DFT results

DFT-r2SCAN predicts that tetragonal Na₂Bi₂ZrTi₃O₁₂ [#75] has a magnetic moment of 0.00 μB/atom.

DFT-r2SCAN predicts that orthorhombic V₅CuB₆ [#59] has a magnetic moment of 0.00 μB/atom.

DFT-r2SCAN gives tetragonal La₄Au₂O₉ [#114] a magnetic moment of 0.00 μB/atom.

DFT-r2SCAN predicts that cubic Sc₃MgN [#221] has a magnetic moment of 0.00 μB/atom.